ZrNbW4 (F-43m) by PBEsol -> density of states within about 0.2 eV of the Fermi level 0.496 states/eV per atom, shear modulus (Hill average) 94.67 GPa, Young's modulus (Hill average) 251.5 GPa, elastic constant C11 350.9 GPa, elastic constant C12 191.2 GPa, elastic constant C44 106.1 GPa
TaMo3 (P4/nmm, #129) by N12 -> density of states within about 0.2 eV of the Fermi level 0.439 states/eV per atom
SnCdSeTe (P4mm, #99) by HSE06 -> density of states within about 0.2 eV of the Fermi level 0.119 states/eV per atom
L12 TiCo3 (Pm-3m, #221) by MS-PBEl (remark: doubtful) -> density of states within about 0.2 eV of the Fermi level 0.573 states/eV per atom, mean Fermi velocity 3.058 10⁵ m/s, spin polarisation near the Fermi level -90.96 %, largest spin moment on one atom 1.237 μB